DFT results

With r2SCAN meta-GGA, we obtain for V$_{3}$Mn$_{4}$Ga (R3) a density of 6.69 g/cm^3, a signed distance to the hull of all other phases (positive above) of 111 meV/atom, a cohesive energy E$_{c}$ of 3.89 eV/atom and a Fermi-level density of states of 0.60 per eV per atom.
With r2SCAN+U, we obtain for TiRu$_{3}$O$_{6}$ (P-1) a heat of formation of -1.68 eV/atom.
With r2SCAN meta-GGA, we obtain for Y$_{2}$In$_{3}$N$_{5}$ (Cmc2$_{1}$) a magnetization M of 0.00 Bohr magnetons per atom.
Calculations on Sc$_{2}$GeSe$_{5}$ (P1) with r2SCAN+rVV10 yield a density of 4.67 g/cm^3, a signed distance to the hull of all other phases (positive above) of 23 meV/atom and a cohesive energy E$_{c}$ of 4.58 eV/atom.